First-principles data

compound  case  functional  remark  result
bare β-Si3N4 (0001) surface  surface N atom (bonded to 3 Si, and to Si of the adsorbate; 0.1 Å below the adsorbate-free surface's top heavy atom) beside intact adsorbed SiH(NMe2)3, surface coverage 0.67 nm⁻²  PBEsol ΔSCF on r2SCAN+rVV10 geometries  its lab check passed, but had no case like this; the surface is metastable, as it has a lower form; at best metastable, as a reacted form is lower  N 1s binding energy (referenced to the vacuum level of the adsorbate-free surface, calibrated to one measured line) 403.57 eV; XPS chemical shift of N 1s from the substrate component 0.75 eV
hydroxylated monoclinic HfO2 (-111) facet with 2.3 terminal OH and 2.3 μ-OH groups per nm²  N atom (in C4H13N2OSn; bonded to 2 C and Sn) of the adsorbed product of the step O-Sn(NMe2)3* + H2O → O-Sn(NMe2)2(OH)* + HNMe2 (earlier: Sn(NMe2)4 binds at O-H and loses NMe2 as HNMe2), surface coverage 0.76 nm⁻²  HSE06 ΔSCF on r2SCAN+rVV10 geometries  its lab check passed, but had no case like this; the product may have lower forms  N 1s binding energy (referenced to the vacuum level of the adsorbate-free surface, calibrated to one measured line) 403.33 eV
clean m-ZrO2(-111)  N atom (bonded to 2 H and N, and to Zr of the surface) of intact adsorbed N2H4, surface coverage 0.75 nm⁻²  r2SCAN ΔSCF on r2SCAN+rVV10 geometries  its lab check passed, but had no case like this  N 1s binding energy (referenced to the vacuum level of the adsorbate-free surface, calibrated to one measured line) 406.84 eV